At the DD-PBE0 on HSE06 geometries level, hafnium replacing zirconium adjacent to magnesium replacing zirconium in monoclinic ZrO2 (P21/c) (charge -1, spin 1/2, about C1 symmetry, nucleus: Zr with 7 O at 2.05 to 2.26 Å, 4.73 Å from the atom with the most spin) (remark: this charge is never the stable one) shows a CQ(⁹¹Zr) of -25.3 MHz and a net spin within the atom's Voronoi cell of 0.001 electrons.
At the PBEsol on HSE06 geometries level, chromium replacing hafnium in HfZrO4 (Pc) (polar orthorhombic phase, Hf and Zr in alternate (001) planes, charge -2, spin 2, about C1 symmetry, nucleus: Zr with 7 O at 2.05 to 2.24 Å, 3.39 Å from the atom with the most spin) (remark: not checked against measurements) shows a CQ(⁹¹Zr) of -20.8 MHz.